Simulation summary

## beta-strontium aluminate [P63], substitutional As on the Al site
the study of a defect in HSE06 (with r2SCAN's lattice and size correction) results
defect's donor level by HSE06, below the conduction-band bottom: 2.83 eV
defect's deepest level by HSE06, from the nearer band edge: 2.83 eV

## CuGe12Si16P3 [P1], Fe interstitial
the study of a defect in HSE06 (with r2SCAN's lattice and size correction) results
defect's donor level by HSE06, below the conduction-band bottom: 0.29 eV
defect's deepest level by HSE06, from the nearer band edge: 0.29 eV

## ordered Hf0.75Zr0.25O2 [P1], substitutional Cl on the O site
the study of a defect in HSE06 (with r2SCAN's lattice and size correction) results
defect's donor level by HSE06, below the conduction-band bottom: 0.63 eV
defect's acceptor level by HSE06, above the valence-band top: 5.21 eV
defect's deepest level by HSE06, from the nearer band edge: 0.63 eV

## BiIn3S4 [Cc], substitutional Pd on the In site
the study of a defect in HSE06 (on r2SCAN+rVV10's structures) results
defect's donor level by HSE06, below the conduction-band bottom: 0.41 eV
defect's acceptor level by HSE06, above the valence-band top: 0.79 eV
defect's deepest level by HSE06, from the nearer band edge: 0.57 eV

## 3C-silicon carbide, substitutional Mn on the Si site
the study of a defect in HSE06 (with r2SCAN's lattice and size correction) results
defect's donor level by HSE06, below the conduction-band bottom: 1.07 eV
defect's acceptor level by HSE06, above the valence-band top: 1.64 eV
defect's deepest level by HSE06, from the nearer band edge: 1.07 eV

## Bi2GeTe4 [R-3m], substitutional Ga on the Ge site
the study of a defect in HSE06 (with r2SCAN+rVV10's lattice and size correction) results
defect's donor level by HSE06, below the conduction-band bottom: 0.72 eV
defect's acceptor level by HSE06, above the valence-band top: 0.28 eV
defect's deepest level by HSE06, from the nearer band edge: 0.28 eV

## MoS2 [P63/mmc], Tc on Mo's site
the study of a defect in HSE06 (with r2SCAN+rVV10's lattice and size correction) results
defect's donor level by HSE06, below the conduction-band bottom: 0.70 eV
defect's acceptor level by HSE06, above the valence-band top: 1.39 eV
defect's deepest level by HSE06, from the nearer band edge: 0.70 eV

## ZrO2 [Pca21], P on Zr's site
the study of a defect in HSE06 (with r2SCAN's lattice and size correction) results
defect's donor level by HSE06, below the conduction-band bottom: 2.41 eV
defect's acceptor level by HSE06, above the valence-band top: 3.10 eV
defect's deepest level by HSE06, from the nearer band edge: 2.41 eV

## InAl3N4 [Cm], Ag on In's site
the study of a defect in HSE06 (with r2SCAN's lattice and size correction) results
defect's donor level by HSE06, below the conduction-band bottom: 2.94 eV
defect's acceptor level by HSE06, above the valence-band top: 1.36 eV
defect's deepest level by HSE06, from the nearer band edge: 1.36 eV

## NdSb3Se6 [P21/m], interstitial La
a hydrogen-like model (on r2SCAN+rVV10's band mass) results
remark: a hydrogen-like estimate; 4f levels left out
defect's donor level by HSE06, below the conduction-band bottom: 0.00 eV

## BiInS3 [P21/m], substitutional W on the Bi site
the study of a defect in HSE06 (in r2SCAN+rVV10's lattice) results
defect's donor level by HSE06, below the conduction-band bottom: 0.85 eV
defect's deepest level by HSE06, from the nearer band edge: 0.85 eV

## BiSbSe3 [Pnma], substitutional Ge on the Bi site
the study of a defect in HSE06 (with r2SCAN+rVV10's lattice and size correction) results
defect's donor level by HSE06, below the conduction-band bottom: 0.83 eV
defect's acceptor level by HSE06, above the valence-band top: 0.60 eV
defect's deepest level by HSE06, from the nearer band edge: 0.60 eV